a shorted capacitor of wurtzite Al0.67Sc0.33N (0001) between W(110) electrodes, 8 cation planes thick, ordered alloy with zigzag chains of the rarer cation, bcc W strained to fit the film, abrupt single-domain model, with 2/3 N added for each outermost cation at its top interface, polarized away from the top interface, at the interface that the polarization points toward by r2SCAN+rVV10 (remark: not checked against measurements; an electrode reconstructed) -> interfacial Sc–W contact density (Sc in the film, W in the electrode) 18.1 per nm², closest Sc(film)···W(electrode) contact 2.80 Å, avg. contact length, film Sc to electrode W 3.53 Å